Simulation summary

When an intermediate of the gas-phase ligand exchange Sn(C2H5)Cl + Zn(C2H5)2 → Sn(C2H5)2 + Zn(C2H5)Cl (singlet, with both the old and the new bonds, off the path) is calculated with PW6B95-D3(BJ)//ωB97X-D3(BJ) (remark: not checked against measurements), the enthalpy at 298 K relative to the separated reactants is -63.4 kJ/mol.
We ran transition-state theory with Eckart tunneling on PBE0-D3(BJ)//ωB97X-D3(BJ) on the gas-phase ligand exchange Ti(N(CH3)2)2Cl2 + Al(CH3)3 → Ti(N(CH3)2)(CH3)Cl2 + Al(N(CH3)2)(CH3)2 (remark: not checked against measurements; overstated, as the saddle lies below the reactants) and found that its log10 of the rate constant in cm³ molecule⁻¹ s⁻¹ (100 °C, high-pressure limit) is -17.6, its log10 of the rate constant in cm³ molecule⁻¹ s⁻¹ (200 °C, high-pressure limit) is -17.2, its log10 of the rate constant in cm³ molecule⁻¹ s⁻¹ (300 °C, high-pressure limit) is -16.9 and its log10 of the rate constant in cm³ molecule⁻¹ s⁻¹ (400 °C, high-pressure limit) is -16.6.